Computed values

[DFT-PBEsol] Cs₂CaMgBi₂ (space group P-4m2): formation energy = -0.6 eV/atom
[r2SCAN+D3(BJ)] SrScAgSe₃ (space group Cmcm) (remark: doubtful: it includes the strain energy of another functional's geometry): formation energy = -1.6 eV/atom